{"formula": "Sc6AlN7", "sg": "No. 12", "case": "(001) surface plane, 13.8-Å-thick slab", "xc": "r2SCAN", "E_surf [J m⁻²]": 2.00}
{"formula": "Na3AsS4", "sg": "Pmn21", "xc": "N12", "mean atomic volume [Å³/atom]": 26.6}
{"formula": "Mn7FePd6Ni2", "sg": "No. 5", "xc": "PBEsol", "remark": "not the ground state", "theoretical density [g/cm3]": 9.106, "avg. NN distance r_NN [angstrom]": 2.601, "lattice parameter along the a axis [angstrom]": 5.650, "unit cell dimension b [angstrom]": 13.66, "c-axis length [angstrom]": 5.654, "β (conventional cell) [deg]": 90.00}
{"formula": "K2Ti2O5", "sg": "C2/m", "case": "(010) surface, 5.7 Å film", "xc": "r2SCAN", "E_surf [J m⁻²]": 0.69}
{"formula": "Ge3SSeTe", "sg": "No. 8", "case": "neutral vacancy on the Se sublattice, cell size N_atoms = 24", "xc": "HSE06@PBE", "calculated maximum gap around the Fermi energy [eV]": 0.557, "calculated highest occupied to lowest unoccupied eigenvalue gap [eV]": 0.557}
{"formula": "Sc2Pd2Pt2Zn3", "sg": "No. 8", "xc": "PBEsol", "D(E) averaged from about 0.4 eV below to about 0.4 eV above E_F [states/eV per atom]": 0.341, "Sc2Pt4Zn3–Sc2Pd4Zn3 mixing energy (C2/m endmembers as reference) [meV atom⁻¹]": -9.395}
{"formula": "LaBi3Fe4O12", "sg": "Pm", "xc": "r2SCAN", "largest local spin magnetic moment μ_spin [μ_B]": 4.070}
{"formula": "Ti2Al5", "sg": "No. 139", "case": "neutral Al self-interstitial, cell size N_atoms = 35", "xc": "LDA", "D(E) averaged from about 0.4 eV below to about 0.4 eV above E_F [states/eV per atom]": 0.661}
{"formula": "Ba2ZnNAs", "sg": "No. 11", "xc": "PBEsol", "heat of formation [eV atom⁻¹]": -0.81}
{"formula": "AuCoO2", "sg": "No. 166", "case": "(11-20) surface plane, 7.2-Å-thick slab", "xc": "HISS", "ionization energy [eV]": 4.96}
{"formula": "Ca3MgIn12", "sg": "P4/mmm", "case": "neutral In vacancy (site 5 of 5), 32-atom cell, from the pure elements", "xc": "HSE06", "remark": "doubtful: it includes the strain energy of another functional's geometry", "E_f [eV]": 0.61}
{"formula": "hafnium molybdate", "sg": "No. 164", "xc": "HSE06", "remark": "doubtful: it includes the strain energy of another functional's geometry", "heat of formation [eV atom⁻¹]": -2.45}
{"formula": "Na2HgGeS4", "sg": "Fmm2", "xc": "HSE06", "mean atomic volume [Å³/atom]": 25.3}
{"formula": "CuZn15", "sg": "P-6m2", "case": "Ga substituting for Zn (site 1 of 5), 1 in 45", "xc": "PBEsol", "remark": "doubtful", "D(E) averaged from about 0.4 eV below to about 0.4 eV above E_F [states/eV per atom]": 0.194}
{"formula": "SnGe3", "sg": "I-42d", "case": "(110) surface, 6.3 Å film, hydrogen-capped", "xc": "r2SCAN", "CBM depth below vacuum [eV]": 3.40}
{"formula": "Cd4MnS5", "sg": "No. 82", "case": "I substitutional on S (next to 3 Cd and 1 Mn), substituted fraction x = 1/15", "xc": "r2SCAN", "lattice parameter along the a axis [angstrom]": 9.314, "c-axis length [angstrom]": 5.895, "average distance from the dopant site to its 4 nearest neighbors [angstrom]": 2.971, "ΔV_atom/V_atom [%]": 3.893}
{"formula": "Ti4AlC2S", "sg": "P-6m2", "case": "neutral Ti vacancy (site 1 of 2), 32-atom cell, from the pure elements", "xc": "PBEsol", "E_f [eV]": 5.25}
{"formula": "MnFeCo2Ni4", "sg": "No. 115", "case": "Mo substitutional on Mn, substituted fraction x = 1/4", "xc": "PBEsol", "D(E) averaged from about 0.4 eV below to about 0.4 eV above E_F [states/eV per atom]": 1.001, "spin polarization near the Fermi level [%]": -10.26, "total magnetization of the cell [μ_B]": 37.61, "largest local spin magnetic moment μ_spin [μ_B]": 2.999}
{"formula": "Y3AgGa12", "sg": "No. 123", "case": "neutral Ag on the Y site (site 2 of 2), cell size N_atoms = 32", "xc": "r²SCAN+SOC", "D(E) averaged from about 0.4 eV below to about 0.4 eV above E_F [states/eV per atom]": 0.346}
{"formula": "Fe3AlN4", "sg": "No. 160", "case": "neutral vacancy on the Fe sublattice (site 1 of 3), cell size N_atoms = 32", "xc": "PBEsol", "D(E) averaged from about 0.4 eV below to about 0.4 eV above E_F [states/eV per atom]": 0.537, "largest local spin magnetic moment μ_spin [μ_B]": 0.003}
{"formula": "Co2AuTe4", "sg": "I41/amd", "case": "neutral H interstitial, 28-atom cell", "xc": "r2SCAN", "D(E) averaged from about 0.4 eV below to about 0.4 eV above E_F [states/eV per atom]": 0.313}
{"formula": "In2Al2P3As", "sg": "No. 156", "case": "neutral vacancy on the In sublattice (site 2 of 2), cell size N_atoms = 32", "xc": "r²SCAN+D4", "calculated maximum gap around the Fermi energy [eV]": 1.369, "calculated highest occupied to lowest unoccupied eigenvalue gap [eV]": 0.000}
{"formula": "orthorhombic SiP2", "sg": "Pnma", "case": "sheet, 1 layer", "xc": "rVV10", "cleavage energy E_cl [J m⁻²]": 0.40}
{"formula": "Hf2MoSi2", "sg": "No. 127", "xc": "PBEsol", "lowest zone-center optical phonon frequency (negative if imaginary) [1/cm]": 65.57}